Computed values

SbTaTi (I4/mmm, #139) by OFR2 (remark: doubtful: it includes the strain energy of another functional's geometry) => formation energy -0.35 eV per atom
BaAgSbSe3 (P21/m) by PET-OMat-S+D3(BJ) (machine-learned potential) => formation energy -0.83 eV per atom
Pd2AgSn (Fm-3m) by MS-PBEl (remark: doubtful: it includes the strain energy of another functional's geometry) => formation energy -0.42 eV per atom
MgTe (magnesium telluride) (R-3m, #166) by PET-MAD-S 1.6+D3(BJ) (machine-learned potential) => formation energy -0.98 eV per atom; vs experiment: MgTe (phase not stated): formation enthalpy -50 kcal/mol (298 K)